Simulation summary

Q: What does G0W0 for the filled bands (from r2SCAN, with r2SCAN's spin-orbit coupling) give for the strontium silver sulfide SrAg2S2 in I41/amd?
A: The theoretical G0W0 band gap is 3.18 eV, the G0W0 upper valence band width is 5.10 eV and the theoretical Eg − W(upper VB) in G0W0 is -1.93 eV.